When carbon on the silicon site near the SiO2/Si3N4 interface (1.8 Å into the amorphous SiO2 from interface 2, at a site bonded to 1 N + 3 O) is calculated with DFT-HSE06 (remark: one site in one model; shallow levels aren't counted; includes a wider rearrangement of the stack; its depth differs with its charge), the most stable defect charge state with the Fermi energy at the amorphous Si3N4 valence-band edge is 0.00 e and the q at E_F = E_CBM of amorphous Si3N4 is -2 e.